crystal & space group & system & functional & remark & result & observed \\
\hline
Ge4STe3 & Pm & - & GLLB-SC & - & theoretical band-gap energy 0.52 eV & - \\
Ir-Co compound IrCo$_{2}$ & P-3m1, trigonal & at 10 GPa & DFT (PBEsol) & not the ground state & net magnetization 1.05 μB/atom & - \\
Pt-Rh-Cu compound PtRhCu$_{2}$ & R3m, rhombohedral & on the lattice of PtNiCu2 & DFT (PBE) & - & density of states within about 0.2 eV of the Fermi energy 0.992 states/eV per atom; Fermi velocity averaged over the Fermi surface 3.582 10⁵ m/s & - \\
silica & Cc, monoclinic & +3% uniaxial strain along [010] & DFT (PBE) & - & m$_{e}$* 0.56 m₀ & SiO2 (amorphous): electron mass = 0.5 m_e (film, tunnelling effective mass, thermally grown thin oxide, Fowler-Nordheim tunnelling) \\
rubidium tin oxide (Rb$_{4}$SnO$_{4}$) & P-1, triclinic & +3% uniaxial strain along [100], other dimensions held & DFT (PBE) & - & energy relative to the unstrained structure 2.437 meV per atom; uniaxial tensile stress (negative in compression) 1.167 GPa & - \\
Co-Cu compound CoCu & P6$_{3}$/mmc, hexagonal & - & DFT (PBE) & - & lattice constant a 2.493 angstrom; unit-cell parameter c 8.509 angstrom; density 8.878 g/cm3; mean distance to the closest neighbouring atom 2.493 angstrom & - \\
LaYTi2S6 & Fm-3m & - & r2SCAN meta-GGA & doubtful: it includes the strain energy of another functional's geometry & ΔE$_{f}$ -1.67 eV atom⁻¹ & - \\
titanium iridium palladium silicide (Ti$_{2}$IrPdSi$_{4}$) & Pm, monoclinic & -1.5% biaxial strain in the (001) plane & DFT (PBE) & - & density of states within about 0.2 eV of the Fermi energy 0.585 states/eV per atom; energy relative to the unstrained structure 2.343 meV per atom; average in-plane normal stress (+ tensile, − compressive) -1.540 GPa & - \\